Simulation summary

Within HSE, zinc-blende BeS in F-43m (+0.75% biaxial strain in the (110) plane) is found to have a calculated min. direct gap of 6.765 eV.

ordered Ba₀.₇₅Sr₀.₂₅O in Pm3̄m was studied in evGW0@r²SCAN, where its calculated electronic band gap equals 3.60 eV.